{"formula": "amorphous InGaZnO4 (cooled at 270 K/ps)", "case": "Ga atom (bonded to 4 O at 1.79 to 1.87 Å), defect-free, quenched sample 4", "xc": "r2SCAN with semicore states", "remark": "such values missed their lab check; a learned potential made the glass", "C_Q(⁷¹Ga) [MHz]": -18.8}